Computed values

According to optB88-vdW//rev-vdW-DF2, CH3CH2I* → CH3CHI* + H* on Ru(0001) precovered with 2.9 tmm nm⁻² (1.02 nm² cell, tmm: trimethylenemethane) (remark: the same calculation in rev-vdW-DF2 missed its lab check on clean surfaces' barriers; it binds differently on the clean surface; the clean surface's value is doubtful; further bonds break past the saddle) has a ΔΔE_TS (covered − clean, each vs. gas phase) of 2.40 eV.